With r²SCAN+U, we obtain for rhombohedral Co2BaSb2O8 [R-3, rhombohedral] a ρ of 5.57 g/cm³ and an energy above the lowest-energy combination of other phases of 190 meV atom⁻¹.

Calculations on tetragonal ScSbSe [P4/nmm, tetragonal] with the Boltzmann equation for a metal (r²SCAN, scaled by Ziman's formula, with PBEsol's spin-orbit correction) yield a phonon-limited electrical resistivity at 77 K from the Ziman formula of 2.69 μΩ cm.